Computed values

With PBE0-D3(BJ), we obtain for the gas-phase reaction IrBr4 → IrBr3 + Br (remark: a ground state's spin is unsure) an Ir-Br bond length to the leaving ligand in the reactant of 2.336 Å, a total WMBO to the leaving ligand of 0.86, a relaxed force constant of the dissociating bond of 231 N/m, a sum of Bader atomic charges over the leaving ligand in the reactant of -0.20 e and an electronic dissociation energy to unrelaxed fragments of 260 kJ mol⁻¹.